With rVV10, we obtain for rhombohedral TaWCN in R3m (remark: doubtful: it includes the strain energy of another functional's geometry) a formation energy of -0.3 eV atom⁻¹.

With PW91, we obtain for Ba2SrSn3O9 in P4/mmm a formation energy of -2.2 eV atom⁻¹.

With PBE+D3(BJ), we obtain for orthorhombic Al<sub>3</sub>Ga<sub>3</sub>N<sub>4</sub>P<sub>2</sub> in Amm2 a formation energy of -0.3 eV atom⁻¹.

Calculations on orthorhombic Mg<sub>4</sub>Ni<sub>6</sub>O<sub>13</sub> (magnesium nickel oxide) in Fmm2 with PBE+U yield a formation energy of -1.5 eV atom⁻¹.

Calculations on VPtS2Se2 in Pm with PET-OMat-S (machine-learned potential) (remark: doubtful: it includes the strain energy of another functional's geometry) yield a formation energy of -0.5 eV atom⁻¹.

Calculations on monoclinic Ba<sub>4</sub>VTaO<sub>8</sub> (barium vanadium tantalum oxide) in C2/m with PBE+U yield a formation energy of -3.1 eV atom⁻¹.

Calculations on orthorhombic TaNb<sub>2</sub>WO<sub>8</sub> (tantalum niobium tungsten oxide) in Cmm2 with PBE (remark: doubtful: it includes the strain energy of another functional's geometry) yield a formation energy of -2.4 eV atom⁻¹.

Calculations on trigonal SiSn in P-3m1 with MACE-MPA-0 (machine-learned potential) yield a formation energy of 0.1 eV atom⁻¹.

With r²SCAN, we obtain for rhombohedral SrHfO<sub>2</sub> (strontium hafnium oxide) in R3m (remark: doubtful) a formation energy of -2.7 eV atom⁻¹.

With revTPSS, we obtain for hexagonal Nb<sub>3</sub>Ti<sub>2</sub>Ge<sub>3</sub> (niobium titanium germanide) in P6<sub>3</sub>/mcm (remark: doubtful: it includes the strain energy of another functional's geometry) a formation energy of -0.7 eV atom⁻¹.

With LDA, we obtain for 2H-SiC in P63mc (remark: doubtful: it includes the strain energy of another functional's geometry) a formation energy of -0.3 eV atom⁻¹. As measured, SiC (β, cubic, F-43m) has a formation enthalpy of -65 kJ/mol (298 K).

With PET-MAD-S 1.6 (machine-learned potential), we obtain for Ga2Al2NAs3 in R3m a formation energy of -0.3 eV atom⁻¹.